Computed values

When a Zr atom (in Cl3Zr; bonded to 3 Cl, and to 2 Si of the surface) of reacted ZrCl4 (split into Cl3Zr (on Si) and Cl (on Si)) on clean Si(111) 2×2, adatom/rest-atom reconstructed (at a coverage of 0.65/nm²) is calculated with PBEsol ΔSCF on r2SCAN+rVV10 geometries (remark: not checked against measurements; the real surface's full reconstruction is left out; other products may be lower; less sure, as electrons probably drifted into a level that the hole pulls down; less sure for a transition metal in a compound), the XPS chemical shift of Zr 3d5/2 vs. Zr bonded to 4 Cl in ZrCl<sub>4</sub>(g) is -3.51 eV.
We ran r2SCAN ΔSCF on r2SCAN+rVV10 geometries on a surface Zr atom (bonded to 6 O, and to N of the adsorbate; 1.5 Å below the adsorbate-free surface's top heavy atom; one of 2 alike) beside the adsorbed product of the step O-H* + Ti(NMe2)4 → O-Ti(NMe2)3* + HNMe2 on hydroxylated m-ZrO<sub>2</sub>(-111) at a bridging OH coverage of 4.5 nm⁻² (at a coverage of 0.75/nm²) (remark: its lab check passed, but had no case like this; the product may have lower forms; less sure for a transition metal in a compound) and found that its E<sub>B</sub>(Zr 3d5/2) − E<sub>B</sub>(substrate Zr 3d5/2) is -0.11 eV, its initial-state part of BE(Zr 3d5/2) − BE(substrate Zr 3d5/2) is -0.10 eV and its final-state component of the Zr 3d5/2 CLS (referenced to the substrate line) is -0.01 eV.
When a Zr atom (in C6H18N3O3Zr; bonded to 3 N, and to 2 O of the surface) of the adsorbed product of the step O-Zr(NMe2)3* + O3 → O-Zr(NMe2)2(NMeCH2-OOOH)* (earlier: Zr(NMe2)4 binds at O-H and loses NMe2 as HNMe2) on low-cristobalite SiO<sub>2</sub> (101) facet terminated by single silanols at 4.9/nm² (at a coverage of 0.61/nm²) is calculated with r2SCAN ΔSCF on r2SCAN+rVV10 geometries (remark: not checked against measurements; the product may have lower forms; less sure for a transition metal in a compound), the core-level binding-energy shift of Zr 3d5/2 with respect to Zr bonded to 4 N in Zr(NMe2)4 vapor is 1.23 eV, the initial-state part of the Zr 3d5/2 shift (relative to Zr bonded to 4 N in gaseous Zr(NMe2)4) is 1.64 eV and the final-state (screening) part of the Zr 3d5/2 shift (relative to Zr bonded to 4 N in gaseous Zr(NMe2)4) is -0.41 eV.